Simulation summary

formula; space group; system; theory; remark; result
V₅WN₆; P6̄2m; -; r2SCAN; -; calculated E_gap 0.00 eV
InAl₃PSb₃; R3m; -; r2SCAN+rVV10; -; volume 28.2 Å³ per atom
SrSn2S3; P-3m1; on the lattice of CaSn2S3; TM; -; calculated E_gap 0.31 eV
La3O4Br; P4/mmm; -; PBEsol; -; "elastic stiffness c33 68.10 GPa; elastic stiffness c44 2.56 GPa; ν (Hill average) 0.351"
MoSnS₂Se₂; Pm; -; rVV10; -; lowest q = 0 optical phonon frequency ν_opt (minus sign if imaginary) 63.73 cm-1
Hg₄SSe₃; Cm; -; MACE-MPA-0 (machine-learned potential); -; volume 30.1 Å³ per atom
SnPtS₄; P3̄m1; +4.5% uniaxial strain along [1-100]; SCAN0; -; calculated E_gap 2.06 eV
LiAgSO₄; I4̄; -; LDA; doubtful; hole eff. mass (directional harmonic avg.) 8.222 mₑ